formula	system	functional	solute-to-nearest-Mo distance for the In solute [Å]	Bader charge of solute In [e]	In solute Voronoi volume [Å^3]
In at the Σ11 (113) symmetric tilt grain boundary about [1-10] in bcc Mo	ground-state solute position, one solute per 0.99 nm² of boundary	r²SCAN	2.82	0.13	20.7